Simulation summary

Q: What does optB86b-vdW on r2SCAN geometries give for Rh_i migration in orthorhombic TiSi2 in Fddd, #70 (c > b > a) (remark: not checked against measurements)?
A: The activation energy for migration in three dimensions is 1.01 eV and the E_sol of Rh at the highest saddle point (μ_Rh = E_bulk) is 2.57 eV.

Q: What does PBEsol on r2SCAN geometries give for nickel vacancy diffusion in orthorhombic NiSi in Pnma, #62 (diffusion of a constituent element, unit-cell axis lengths b < a < c) (remark: not checked against measurements; an upper bound; activation energies built on it missed their lab check)?
A: The activation energy for migration in three dimensions is 2.48 eV.